DFT results

GGA-PBEsol predicts that BiCuNiSn (Pmm2) has an average DOS within approximately ±0.2 eV of the Fermi level of 0.522 states/eV per atom.

GGA-PBE gives CNbSSc (R3m) (uniaxial strain ∥ [0001]: -2.4%, transverse dimensions constant) an average DOS within approximately ±0.2 eV of the Fermi level of 0.298 states/eV per atom and a mean Fermi velocity ⟨v_F⟩ of 3.358 10⁵ m/s.